Calculated properties

At the GGA-PBEsol level, a single palladium adatom at an A-type step, with its square microfacet, on Ti(0001) (remark: the same calculation in r2SCAN+rVV10 missed its lab check on barriers; the program warned about an electronic state) shows a step-edge exchange barrier for downward transport, referenced to the adatom at the upper edge of 0.489 eV and an ES barrier for descent by exchange, E$_{saddle}$(step) − E$_{saddle}$(terrace) of 0.342 eV.
At the B2GP-PLYP-D3(BJ)//ωB97X-D3(BJ) level, the gas-phase dissociative electron attachment e⁻ + GeH3(hmds) → GeH2(hmds)⁻ + H (hmds: bis(trimethylsilyl)amido) (remark: not checked against measurements) shows a 0 K thermochemical threshold energy of 1.52 eV.
At the r²SCAN molecular dynamics level, the recoil ejection of F from the surface of fluorinated rutile GeO2(110), with 5.6 terminal F and 5.6 bridging F per nm² (T = 0 K, cell area A = 1.07 nm², E$_{recoil}$ = 5.418 eV, outward and ⊥ surface, outermost F bound to 1 surface Ge, single trajectory) shows a kinetic energy of F along the surface normal at t = 7.73 fs of 3.67 eV, a kinetic energy of F along the surface normal at t = 17.91 fs of 1.83 eV, a kinetic energy of F along the surface normal at t = 32.6 fs of 0.89 eV, a kinetic energy of F along the surface normal at t = 50.59 fs of 0.54 eV and a kinetic energy of F along the surface normal at t = 74.58 fs of 0.37 eV.
At the r²SCAN level, Hg-doped InAs (F-43m, 5.6×10²⁰ cm⁻³, 3.12% of In sites substituted) (ordered neutral dopants, r2SCAN+rVV10 lattice parameters of the pristine host, spin-orbit coupling neglected) (remark: the same calculation in HSE06 missed its lab check) shows an optical band gap widening of the undoped host with the same number of holes in the rigid-band model of 0.396 eV, a plasma effective mass of holes (undoped host, rigid bands, same carrier density) of 0.473 m0 and an unscreened intraband plasma energy ħω_p of the dopant-free host with the Fermi level rigidly shifted to the same hole density of 1.27 eV.
According to r²SCAN on HSE06 geometries, the complex formed by zinc-site magnesium and zinc-site tin in OZn (charge +1, spin 1/2, about Cs symmetry, nucleus: O with 1 Mg at 2.02 Å, 1 Sn at 2.02 Å and 2 Zn at 2.05 Å, 2.02 Å from the atom with the most spin) (remark: probably depends on the cell's size) has a ¹⁷O quadrupole coupling constant of -3.35 MHz and a net unpaired spin inside the atomic Voronoi polyhedron of 0.065 electrons.
At the LAK on r²SCAN geometries level, Si$_{3}$Ge (space group P-4m2) in which C replaces 1.04% of the Si atoms (3.8×10²⁰ cm⁻³) (ordered alloy, periodic neutral dopants, site beside 4 Si, r2SCAN lattice of the undoped material, site symmetry -42m, SOC not included) (remark: not checked against measurements; another form is close in energy, and other methods may prefer it) shows an energy shift of the top of the valence band on doping, with the cores of the host atoms lined up of 0.002 eV, an unfolded weight at the valence band edge E$_{v}$ of 98 %, a C-projected weight of the valence-band edge of 0.6 %, a change in CBM energy due to doping, with the host atom cores as reference of -0.018 eV, a Bloch character retained by the conduction band edge of 98 % and a C character at the bottom of the conduction band of 0.0 %.
At the r²SCAN+rVV10 level, an Al atom (in C4H10Al; bonded to 2 C, and to Ge of the surface) of reacted AlEt3 (split into C4H10Al (on Ge) and C2H5 (on Ge)) on bare Ge(100), with buckled dimers (p(2×2)) (coverage 0.78 per nm²) (remark: other products may be lower) shows a bonded Al–C distance of 1.96 Å, an Al(adsorbate)-Ge(surface) bond distance of 2.44 Å and a z − z(top heavy atom of the adsorbate-free surface) of 1.4 Å.
According to RPBE//rev-vdW-DF2, the reaction CH3CNCH2* → CH3C* + CH2N* on Al/Cu-terminated θ-CuAl2(101) has an E$_{a}$ from the adsorbed reactant of 1.59 eV.
At the r²SCAN+rVV10//rev-vdW-DF2 level, CH$_{3}$OH* → CH$_{3}$O* + H* on Ru(0001) precovered with 11.8 O/nm² (in-plane cell area 1.02 nm²) (remark: not checked against measurements) shows an energy change of the surface reaction, each species adsorbed on its own of 0.35 eV.
At the RPBE on r²SCAN geometries level, one impact of a neutral 25 eV Ar atom on surface-fluorinated monoclinic HfO$_{2}$($\bar{1}$11) (F areal density 18.3 nm⁻²) (incident at 55° from the normal, on a line that passes 1.61 Å from F 1.2 Å above the top and 1.79 Å from F 0.3 Å above the top, slab at 0 K) (remark: not checked against measurements; one trajectory, not a mean; too near zero to tell its sign) shows an E(relaxed slab) + E(departed species at rest) − E(initial slab) − E(free projectile) of -0.19 eV.
According to DD-RSH-CAM, silicon-site strontium in O$_{4}$SiZr in I4$_{1}$/amd has a (0/2-) level relative to the valence band maximum of 3.58 eV and a (0/2-) level's depth below the conduction band minimum of 4.42 eV.
At the r²SCAN level, interstitial F at the coincidence interface of tetragonal MoSi2(110) with TiN(001) (area per solute 1.06 nm², supercell with 6:12 surface cells, rotation angle 1.7°, in-plane strains in TiN of 2.7% and -3.8%) (remark: not checked against measurements; an idealized interface, with no sites tried inside the TiN) shows a lowest segregation energy relative to an interstitial site in bulk MoSi$_{2}$ (negative = favored) of -4.02 eV.
At the GGA-PBEsol level, a perovskite cell of 8 SrTiO$_{3}$ units with co-substitution of 1 Sr by Nd and 1 Ti by Al (quasi-random site occupation (one cell), zero-stress geometry) (remark: not checked against measurements) shows an E$_{form}$ from 0.875 perovskite-type SrTiO$_{3}$ and 0.125 perovskite-type NdAlO$_{3}$ of 37.2 meV per formula unit.
At the r²SCAN+rVV10 level, interstitial Ar in monoclinic As2Se3 in P21/c (remark: the guest may have taken a host atom's site) shows a shortest Ar–Se separation, defect charge +2 of 3.27 Å.
According to RPBE//r²SCAN+rVV10, the etch step (*N)3Si(NH2) + HCl(g) → (*N)3SiCl + NH3(g) (HCl replacing NH2) on amorphous Si3N4 with 4.3 NH2 and 4.3 NH per nm² (at the Si that starts bonded to N at 1.73, N at 1.73, N at 1.79 and N at 1.79 Å, whose 1.73 Å bond breaks, 1.16 nm² cell) (remark: r2SCAN+rVV10 missed its lab check on barriers; a higher saddle may lie on the way; its edge-sharing tetrahedra may be unusually reactive; one patch of a glass that a learned potential made; one site of one small amorphous model; the saddle covers only a later part of the step; the surface is metastable, as it has a lower form) has a TS energy relative to isolated reactants of 0.42 eV.
At the HSE level, the complex formed by oxygen-site fluorine and gallium-site iron in beta-Ga$_{2}$O$_{3}$ in C2/m (ground-state configuration in each charge state) (remark: the pair may not be bound; the supercell may bias an open shell's anisotropy; not checked against measurements) shows a linear strain dependence of the formation energy under in-plane biaxial tension on (001), defect charge +2, Fermi level pinned at the valence band edge of 5 meV/% and a strain derivative of the defect formation energy under uniaxial tension along [100], charge state +2, Fermi level at the VBM of 48 meV/%.
According to GGA-PBEsol, ruthenium diffusing interstitially in theta-Al$_{2}$O$_{3}$ (path: the lowest for long-range travel along one line, charge +1) (remark: not checked against measurements) has a migration barrier E$_{m}$ of 0.42 eV and a pressure derivative of the migration barrier, dE_m/dP of 1.8 Å³.
At the r²SCAN+rVV10 level, the band of the Si-O stretch of O bonded to Mg and Si (the lower in wavenumber of 2 such; one mode per cell) at the reacting site before the step Mg-O-H* + HfCl4 → Mg-O-HfCl3* + HCl (earlier: MgCp2 binds at O-H and loses Cp as CpH, then H2O replaces the grafted group's Cp with OH, releasing CpH) on α-cristobalite SiO2(101) with 4.9 single silanols per nm² (1.6 nm² cell) (remark: other bonds also changed, which the equation doesn't show) shows an average bond length for the stretching mode of 1.581 Å, a Cartesian spring constant between the bonded atoms along the internuclear axis of 34.5 eV/Å² and a weight of the assigned motion in the band of 79 %.
At the HSE level, the complex formed by gallium-site cadmium and the gallium vacancy in GaN (net magnetization 2 μB (q = 0), 3 μB (q = -1), metastable geometry for q = 0) (remark: the same atoms are lower as another defect; may be a broken-symmetry spin state; the spin is unsure) shows a total mass-weighted distortion ΔQ (0/-1) of 1.74 amu^½ Å and a largest atom displacement on changing charge state, 0/-1 of 0.17 Å.
According to PBE0-D3(BJ)/SMD//B3LYP-D4, the formation of Si(OH)$_{4}$ and ZrF$_{3}$Cl from HCl and ZrF$_{3}$(OSi(OH)$_{3}$) in an aqueous medium (in pure water, 1 M undissociated molecules, continuum solvation only) (remark: checked against only a few measurements) has a Gibbs free energy of reaction at 25 °C of -13.6 kJ mol⁻¹.
According to B3LYP-D4/C-PCM, the first intermediate in the aqueous cleavage of the Ta-N bond of TaO(OH)2-NHTaO(OH)2 (a cluster model of the oxidised surface of a nitride of Ta) by HO2⁻ (keeping its O-O bond) (3 further explicit waters, etchant at 1 mol/L, a path on which the metal first binds the new group; at this point: with the bond whole and a new group other than water on the metal) has an internuclear distance of the scissile Ta–N bond to the leaving group of 2.241 Å.
At the harmonic transition-state theory on r²SCAN+rVV10//rev-vdW-DF2 level, the reaction AlH(Cp)* → Al(Cp)* + H* on Al/Ir-terminated IrAl(110) (remark: the same calculation in rev-vdW-DF2 missed its lab check on barriers; an adsorbate's ring lies on the surface, and has nearly left its metal; DFT didn't follow the whole path) shows a log10(k$_{f}$/s⁻¹) at 200 °C of 6.0, a log10(k$_{f}$/s⁻¹) at 300 °C of 7.3 and a log10(k$_{f}$/s⁻¹) at 400 °C of 8.1.
According to PBEsol on rescaled r²SCAN geometries, the Ru-Ti pair (Ru on Cu's site and Ti on Cu's site) in Cu in Fm$\bar{3}$m (108-site cell, d$_{pair}$ = 4.40 Å, site-to-site distance 4.37 Å, 2 host neighbors in common) (remark: the same calculation in r2SCAN missed its lab check on indium's pairs in Cu and Ag; the interaction reaches far, so further shells and periodic images may matter) has an E$_{bind}$ (> 0 attractive, < 0 repulsive) of 0.093 eV.
According to LAK on r²SCAN geometries, an O atom (of a hydroxyl; neighbours Ga at 1.92 Å (which has 3 O), Zn at 2.09 Å (4 O), Zn at 2.11 Å (4 O); H at 0.984 Å; 0.98 Å from the defect) at an O vacancy holding two H (charge +2; as one H on metal and a hydroxyl; the missing O was bonded to 1 Ga and 3 Zn; nearest metals Ga at 1.6 Å, Zn at 2.1 Å, Zn at 2.1 Å, Zn at 2.6 Å and In at 3.4 Å) in amorphous 1:3:6 indium-gallium-zinc oxide (remark: such values missed their lab check; a learned potential made the glass) has a C_Q(¹⁷O) of -5.32 MHz and an asymmetry η$_{Q}$ of the quadrupole coupling tensor of 0.45.